{"formula": "a-Ga-Zn-O (cation ratio Ga:Zn = 1:5)", "case": "Zn atom (bonded to 4 O; 3.75 Å from the defect) at an O vacancy holding two H (charge +2; as one H on metal and a hydroxyl; the missing O was bonded to 2 Ga and 1 Zn; nearest metals Ga at 1.7 Å, Zn at 2.0 Å, Ga at 2.9 Å, Zn at 3.0 Å and Ga at 3.3 Å)", "xc": "HSE06 on r2SCAN geometries", "remark": "such values missed their lab check; a learned potential made the glass", "quadrupole coupling C_Q of ⁶⁷Zn [MHz]": 28.9}
{"formula": "amorphous InGaZnO_x (In/Ga/Zn molar ratio 1/1/4)", "case": "Zn atom (bonded to 4 O; 3.97 Å from the defect) at an O vacancy with one H 3.8 Å away (charge -1; as H on metal; the missing O was bonded to 1 In, 1 Ga and 2 Zn; the metals nearest to the vacant site are Zn at 1.6 Å, In at 1.6 Å, Zn at 2.1 Å, Zn at 2.4 Å and Ga at 2.9 Å)", "xc": "r²SCAN", "remark": "such values missed their lab check; a learned potential made the glass; it may ionize in a larger cell; metals trap two of the electrons, and in HSE06 such forms are almost never as stable as charge +1; the sign means little, as η is near 1", "quadrupole coupling C_Q of ⁶⁷Zn [MHz]": 30.4, "field-gradient asymmetry η": 1}
{"formula": "a-Ga-Zn-O (cation ratio Ga:Zn = 1:2)", "case": "Zn atom (bonded to 4 O; 3.91 Å from the defect) at interstitial H (charge -1; as H on metal; nearest metals Zn at 1.6 Å, Zn at 1.7 Å, Zn at 2.0 Å, Zn at 2.7 Å and Zn at 3.4 Å)", "xc": "LAK on r2SCAN geometries", "remark": "such values missed their lab check; a learned potential made the glass; usually not the lowest form at this charge", "quadrupole coupling C_Q of ⁶⁷Zn [MHz]": -18.4}
{"formula": "a-In-Zn-O (cation ratio In:Zn = 1:2)", "case": "Zn atom (bonded to 4 O; to 5 O without the defect; 1.80 Å from the defect) at an O vacancy (charge 0; the missing O was bonded to 1 In and 3 Zn; nearest metals Zn at 1.5 Å, Zn at 1.7 Å, Zn at 1.8 Å, In at 2.8 Å and In at 2.9 Å)", "xc": "LAK on r2SCAN geometries", "remark": "such values missed their lab check; a learned potential made the glass", "quadrupole coupling C_Q of ⁶⁷Zn [MHz]": -24.2}
{"formula": "a-In-Zn-O (cation ratio In:Zn = 1:1)", "case": "Zn atom (bonded to 4 O; 3.48 Å from the defect) at an O vacancy with one H 2.2 Å away (charge -1; as H on metal; the missing O was bonded to 2 In and 1 Zn; the metals nearest to the vacant site are In at 1.6 Å, In at 1.8 Å, Zn at 2.3 Å, In at 3.2 Å and In at 3.3 Å)", "xc": "LAK on r2SCAN geometries", "remark": "such values missed their lab check; a learned potential made the glass; the structure isn't a minimum in HSE06; it may ionize in a larger cell; metals trap two of the electrons, and in HSE06 such forms are almost never as stable as charge +1", "quadrupole coupling C_Q of ⁶⁷Zn [MHz]": -23.2}
{"formula": "a-In-Zn-O (cation ratio In:Zn = 1:5)", "case": "Zn atom (bonded to 4 O at 1.98 to 2.00 Å), pristine, quenched model 3", "xc": "LAK on r2SCAN geometries", "remark": "such values missed their lab check; a learned potential made the glass; the sign means little, as η is near 1", "quadrupole coupling C_Q of ⁶⁷Zn [MHz]": 6.6}
{"formula": "amorphous InGaZnO_x (In/Ga/Zn molar ratio 1/3/6)", "case": "Zn atom (bonded to 4 O; 3.37 Å from the defect) at an O vacancy holding one H (charge +1; as H on metal; the missing O was bonded to 1 Ga and 2 Zn; nearest metals Zn at 1.8 Å, Ga at 1.8 Å, Ga at 2.8 Å, Zn at 2.9 Å and Zn at 3.4 Å)", "xc": "HSE06 on r2SCAN geometries", "remark": "such values missed their lab check; a learned potential made the glass; the sign means little, as η is near 1", "quadrupole coupling C_Q of ⁶⁷Zn [MHz]": -15.5}
{"formula": "amorphous Ga-Zn oxide (Ga:Zn = 5:1)", "case": "Zn atom (bonded to 4 O; 3.31 Å from the defect) at interstitial H (charge +1; as a hydroxyl; nearest metals Ga at 2.4 Å, Ga at 2.5 Å, Ga at 2.9 Å, Ga at 3.1 Å and Zn at 3.3 Å)", "xc": "r²SCAN", "remark": "such values missed their lab check; a learned potential made the glass", "quadrupole coupling C_Q of ⁶⁷Zn [MHz]": -24.8, "field-gradient asymmetry η": 0.36}
{"formula": "a-Ga-Zn-O (cation ratio Ga:Zn = 2:1)", "case": "Zn atom (bonded to 4 O; 3.09 Å from the defect) at interstitial H (charge +1; as a hydroxyl; nearest metals Ga at 2.3 Å, Zn at 2.6 Å, Zn at 2.6 Å, Ga at 3.1 Å and Zn at 3.1 Å)", "xc": "r²SCAN", "remark": "such values missed their lab check; a learned potential made the glass", "quadrupole coupling C_Q of ⁶⁷Zn [MHz]": -23.4, "field-gradient asymmetry η": 0.50}
{"formula": "amorphous InGaZnO_x (In/Ga/Zn molar ratio 2/1/3)", "case": "Zn atom (bonded to 4 O; 2.62 Å from the defect) at an O vacancy holding one H (charge +1; as H on metal; the missing O was bonded to 1 In and 2 Zn; nearest metals Zn at 1.8 Å, In at 2.0 Å, Zn at 2.6 Å, Zn at 3.4 Å and Zn at 3.4 Å)", "xc": "HSE06 on r2SCAN geometries", "remark": "such values missed their lab check; a learned potential made the glass", "quadrupole coupling C_Q of ⁶⁷Zn [MHz]": 27.5}
{"formula": "amorphous InGaZnO_x (In/Ga/Zn molar ratio 5/1/6)", "case": "Zn atom (bonded to 4 O; 3.34 Å from the defect) at interstitial H (charge -1; as H on metal; nearest metals Zn at 1.7 Å, In at 1.9 Å, Zn at 2.2 Å, Zn at 3.3 Å and In at 3.5 Å)", "xc": "r²SCAN", "remark": "such values missed their lab check; a learned potential made the glass; usually not the lowest form at this charge", "quadrupole coupling C_Q of ⁶⁷Zn [MHz]": 26.3, "field-gradient asymmetry η": 0.55}
{"formula": "a-Ga-Zn-O (cation ratio Ga:Zn = 1:1)", "case": "Zn atom (bonded to 4 O at 1.86 to 2.00 Å), pristine, quenched model 4", "xc": "r2SCAN with semicore states", "remark": "such values missed their lab check; a learned potential made the glass", "quadrupole coupling C_Q of ⁶⁷Zn [MHz]": -14.7}
{"formula": "a-In-Zn-O (cation ratio In:Zn = 1:3)", "case": "Zn atom (with a share of the trapped electrons; neighbours O at 1.98, 2.03 and 2.08 Å; nearest metal Zn at 2.49 Å; 2.49 Å from the defect) at interstitial H (charge -1; as a hydroxyl; nearest metals Zn at 2.2 Å, Zn at 2.4 Å, Zn at 2.5 Å, Zn at 2.5 Å and Zn at 2.6 Å)", "xc": "LAK on r2SCAN geometries", "remark": "such values missed their lab check; a learned potential made the glass; it may ionize in a larger cell; metals trap two of the electrons, and in HSE06 such forms are almost never as stable as charge +1", "quadrupole coupling C_Q of ⁶⁷Zn [MHz]": 32.2, "field-gradient asymmetry η": 0.27}